Simulation summary

r2SCAN+rVV10 gives the band of the bend of OH bonded to Si (mixed with the symmetric Si-O stretch of OH bonded to Si; the 3rd highest in wavenumber of 3 such; one mode per cell) at the reacting site after the step Si-O-H* + HfCl4 → Si-O-HfCl3* + HCl (earlier: SiCl4 binds at O-H and loses Cl as HCl, then H2O replaces the grafted group's Cl with OH, releasing HCl (three times)) on SiO2(101) (α-cristobalite, 4.9 single silanols/nm²) (computational cell 1.6 nm² in area) (remark: such values missed their lab check in r2SCAN+rVV10; the product may have lower forms) a wave number (harmonic) of 809 cm^-1. rev-vdW-DF2 predicts that the band of the bend of OH bonded to two Hf (mixed with the bend of CH bonded to two C and Hf; one mode per cell) at the reacting site after the step O-H* + HfCp2Cl2 → O-Hf(C5H5)2Cl* + HCl on hydroxylated monoclinic HfO2(-111), with 2.3 terminal OH and 2.3 bridging OH per nm² (1.3 nm² cell) (remark: such values missed their lab check in r2SCAN+rVV10; the product may have lower forms) has a wave number (harmonic) of 972 cm^-1. rev-vdW-DF2 gives the band of the rock of SiH2 bonded to N and O (one mode per cell) at the reacting site before the step O-H* + O-SiH2(NEt2)* → (O)2SiH2* + HNEt2 (earlier: SiH2(NEt2)2 binds at O-H and loses NEt2 as HNEt2) on InGaZnO4 (amorphous, surface OH: 6.9 nm⁻²) (computational cell 1.2 nm² in area) (remark: such values missed their lab check in r2SCAN+rVV10; one small patch, and a learned potential made the glass) a wave number (harmonic) of 681 cm^-1. r2SCAN+rVV10 predicts that the band of the Si-Cl stretch of Cl bonded to Si (2 modes per cell) at the reacting site after the step SiH2Cl2(g) → SiH2Cl* + Cl* (at two neighbouring top atoms (bare Si and bare Si)) on Si(111) slab with H atoms on the remaining surface sites (computational cell 1.2 nm² in area) (remark: the product may have lower forms) has an intensity-weighted harmonic frequency ΣI_iω_i/ΣI_i of 538 cm^-1 and a harmonic band position after H → D exchange of 525 cm^-1.